r2SCAN gives tetragonal As1 In5 Sb4 (I-4m2) a formation energy of -0.26 eV/atom.

LDA gives monoclinic Al2 As1 Ga1 In1 P3 (Cm) a formation energy of -0.43 eV/atom.

LAK predicts that triclinic Au1 I7 Sn2 (P-1) (remark: doubtful: it includes the strain energy of another functional's geometry) has a formation energy of -0.54 eV/atom.

PBEsol predicts that tetragonal Ca1 Ga1 In5 (P4/mmm) has a formation energy of -0.17 eV/atom.

r²SCAN+D3(BJ)-ATM gives SrAu2O2 (I41/amd) a formation energy of -1.25 eV/atom.

PBEsol gives Ir7Rh (Fm-3m) a formation energy of -0.01 eV/atom.

BLYP gives ZrNiZnAl (P-6m2) (remark: doubtful: it includes the strain energy of another functional's geometry) a formation energy of -0.44 eV/atom.

PBEsol predicts that trigonal Ca1 La1 Pd2 Sb2 (P-3m1) has a formation energy of -1.01 eV/atom.